Calculated properties

We ran RPBE on TiRu₂OsAl₂ in P-3m1, #164 (remark: +0.94 eV on another face) and found that its ΔE_H* − ΔE_O* (RPBE) is 0.46 eV.
When Sc2CO in I41/amd is calculated with RPBE (remark: +0.13 eV on another face), the ΔE_H* − ΔE_O* (RPBE) is -0.08 eV.